ordered Sc0.6Al0.4N in R-3m, rhombohedral, neutral missing N atom (VN) (site 3 of 3), 40-atom supercell, referenced to the pure elements by PBE (remark: doubtful: it includes the strain energy of another functional's geometry) => defect formation energy 3.35 eV
Se (elemental selenium) in Pbam, orthorhombic, Cl substitutional (ClSe), 1 in every 32 substituted by PET-MAD-S 1.6 (machine-learned potential) (remark: doubtful: it relaxed to a cell whose proportions differ from the given one's by over 8%) => substitution energy -0.34 eV
ordered Al0.25Ga0.75Sb in P-43m, cubic, Ge substitutional on Ga (GeGa), 1 in every 12 substituted by MACE-MPA-0 (machine-learned potential) => substitution energy 0.81 eV
MoSSe, sheet by LDA => electron affinity 4.20 eV
Fe3CoPd4Ni4 in Pmm2, orthorhombic by revPBE => density of states within about 0.4 eV of the Fermi level 0.785 states/eV per atom, spin polarisation near the Fermi level -62.19 %, largest spin moment on one atom 3.083 μB
InNa3O2 in Pmmm, neutral In vacancy, 24-atom cell, from the pure elements by MACE-MPA-0 (machine-learned potential) => defect formation energy 0.44 eV
ordered Hf0.5Zr0.5SiO4 in Cm, monoclinic by r2SCAN => computed widest gap near the Fermi level 4.692 eV, computed gap between filled and empty levels 4.692 eV
ordered Cd0.5Zn0.5Cl2 in C2/m, monoclinic by r²SCAN+D3(BJ) (remark: doubtful: it includes the strain energy of another functional's geometry) => energy of formation -1.36 eV per atom
CdGa4As4S(11-20) slab in R3m, rhombohedral, 8.0 Å thick by PBEsol => surface energy 0.61 J/m²
ordered Sn0.5Ge0.5O2, (100) film, ~10 Å thick ({110} of the parent tetragonal lattice), outermost O replaced by S by PBEsol => mean distance to the nearest neighbour 1.989 Å, height between the outermost atoms 10.47 Å, distance from a replaced site to the nearest atom of the rest of the film 2.417 Å
In3AlSb4 in Cm by SevenNet-l3i5+D3(BJ) (machine-learned potential) => shear modulus (Hill average) 12.79 GPa, Young's modulus (Hill average) 34.99 GPa, Poisson's ratio (Hill average) 0.367, Vickers hardness (empirical estimate) 1.932 GPa, longitudinal speed of sound in a polycrystal 3.385 km/s, transverse speed of sound in a polycrystal 1.550 km/s
ordered Zr0.5Ti0.5SeTe in Pm, monoclinic, sheet, 3-layer-thick film by optB86b-vdW (remark: doubtful) => density of states within about 0.2 eV of the Fermi level 0.292 states/eV per atom
NiAl (nickel monoaluminide), (110) film, t ≈ 8 Å, outermost Al atoms replaced with Ga by revPBE => density of states within about 0.2 eV of the Fermi level 0.526 states/eV per atom
ZrTaAlC in P-3m1 by PBEsol => density of states within about 0.4 eV of the Fermi level 0.359 states/eV per atom
rock-salt TiN in Fm-3m, Ta substituting for Ti, 1 in 16 by PBE => lattice constant a 4.260 Å, mean distance from the doped site to its 6 nearest neighbours 2.149 Å, change in volume per atom 0.932 %
In3PAsSb in P3m1, (11-20) surface, 8.7 Å film by PBEsol => mean distance to the nearest neighbour 2.611 Å, distance between the film's outermost nuclei 7.688 Å, shortest distance between two atoms 2.516 Å
NaH2AlCO5 in Imma, orthorhombic, neutral F in an interstitial position (F_i), 40 atoms/cell by LDA (remark: doubtful) => net spin moment of the cell 0.374 μB, largest spin moment on one atom 0.201 μB
MgCdSe2 in R-3m by HSE06@PBE => computed band gap 1.41 eV
ordered MgS0.25Se0.75 in R3m, rhombohedral, neutral missing Mg atom (VMg) (site 2 of 4), 32-atom supercell, referenced to the pure elements by MACE-MPA-0 (machine-learned potential) => defect formation energy 4.20 eV
CoNiCu in Imm2, (100) surface, 3.7 Å film by PET-OMat-S (machine-learned potential) => surface energy 2.19 J/m²
Ga2NAs(11-20) slab in P3m1, trigonal, 7.1 Å thick by PBEsol => surface energy 0.13 J/m²
Li2Mg in I4/mmm, tetragonal by PET-OMAD-S (machine-learned potential) (remark: doubtful: the cell and its end members may not have kept one structure) => energy of mixing from Mg and Li in the P63/mmc structure -35.80 meV/atom
Te2MoO9 in P-3m1, trigonal by r2SCAN (remark: doubtful: it includes the strain energy of another functional's geometry) => energy of formation -1.26 eV per atom
BiRuO3 in R3c, rhombohedral by SevenNet-0 (machine-learned potential) (remark: doubtful: it relaxed to a cell whose proportions differ from the given one's by over 8%) => bulk modulus 115 GPa